Computed values

Formula; Space group; Method; Remark; CuPS3–CuSbS3 mixing energy (C2/m endmembers as reference) [meV atom⁻¹]
Cu2PS6Sb; Cm; PBEsol; doubtful: the cell and its end members may not have kept one structure; 3.688